DFT results

Crystal	Space group	Case	Theory	Remark	Result	experiment
Fe5Pt4	I4/mmm	-	r2SCAN meta-GGA	-	total magnetic moment per atom 1.91 μB per atom	-
CuPtAsSe2	P2/c	-	r2SCAN+rVV10	-	crystal density 7.68 g/cm3; energy above the convex hull of competing phases 405 meV/atom; cohesive energy Ec 3.74 eV/atom; Fermi-level density of states 0.27 per eV per atom	-
(023) pseudobrookite Sc2TiO5 surface	-	-	r2SCAN meta-GGA	-	surface energy per unit area 1.05 J/m²	-
Hf3SiC	Cmcm	dilute Ca solute	r2SCAN meta-GGA	-	solution enthalpy ΔH_sol of calcium 1.82 eV; ΔH_sol(Ca) at saturation 1.97 eV; volume change per Ca solute atom 7.3 Å3	-
(001) CsAu2Bi2 surface	C2/m	-	r2SCAN+rVV10	-	electron work function 1.90 eV	-
PKU-5 (Al4B6O15)	-	-	HSE06 hybrid DFT	-	calculated band gap Eg 7.82 eV	-
Ba2Si5N8	Pmn21	-	the study of doping limits (r2SCAN+rVV10, against HSE06's band edges)	-	n-type doping limit (E_CBM − EF) 0.58 eV; p-type doping limit above the VBM 0.04 eV	-
δ′-SrSiO3	P21/c	(100) surface	r2SCAN+rVV10	about 1.7 eV less on a face of like energy	E_vac − E_CBM (semilocal DFT) 1.84 eV; ionisation potential from a semi-local functional 7.31 eV	-
Ba17Ca9CrO27	Cm	-	PBE0	-	atomic volume 18.2 Å³ per atom	-
Ba3Si6O12N2	P-3	-	r2SCAN meta-GGA	-	ΔHf -2.93 eV/atom	-
scheelite-type CaWO4	-	-	r2SCAN+rVV10	-	crystal density 6.24 g/cm3; energy above the convex hull of competing phases -135 meV/atom; cohesive energy Ec 6.58 eV/atom	density = 6.12 g/cm³ (tetragonal, 293 K, X-ray density)
(101) Sr2Cu3Ge5 surface	Ibam	-	the study of adsorption in HSE06 (starting from r2SCAN's structures)	-	energy of hydrogen adsorption with the Heyd–Scuseria–Ernzerhof (HSE06) functional -0.339 eV; adsorption energy E_ads of CO calculated with the HSE06 hybrid functional -0.68 eV; HSE06 adsorption energy of H relative to that of CO 0.35 eV	-
CaCu2SnSe4	I-42m	-	r2SCAN meta-GGA	-	crystal density 4.85 g/cm3; energy above the convex hull of competing phases 105 meV/atom; cohesive energy Ec 3.65 eV/atom	-
Ga3O3(PO4)	R3m	-	HSE06 hybrid DFT	-	calculated smallest direct band-gap energy Eg,dir 5.39 eV; crystal density 4.79 g/cm3; energy above the convex hull of competing phases 10 meV/atom	density = 4.843 g/cm³ (trigonal, calculated from X-ray cell)
(11-20) Ba4Nb2WO12 surface	R3m	-	band alignment (HSE06, as a correction to r2SCAN+rVV10)	a learned potential puts a cut that couldn't be used 0.38 J/m² lower	HSE06 minimum band offset relative to rutile TiO2 -0.93 eV; hole barrier Φh from rutile TiO2 at the HSE06 level -0.93 eV; CBO with respect to rutile TiO2 (HSE06, lowest-energy surface) 1.72 eV	-
Ta2W5Mo5	C2/m	-	r2SCAN meta-GGA	-	ΔHf -0.07 eV/atom	-